DFT results

According to transition-state theory on PBEsol, a Ta monomer on Al(100) (remark: the same calculation in r2SCAN+rVV10 missed its lab check on barriers; the adatom is metastable, as it's lower once it enters or rearranges the surface; the prefactor is assumed, and may be tenfold off; only a scale, as the barrier is under 3 kT) has a rate per path of exchange with a surface atom (250 °C) of 1.2e+12 s⁻¹ and a rate per path of exchange with a surface atom (400 °C) of 2.5e+12 s⁻¹.